{"formula": "Y3P2Se", "sg": "No. 164", "xc": "r²SCAN", "E_f [eV per atom]": -2.01}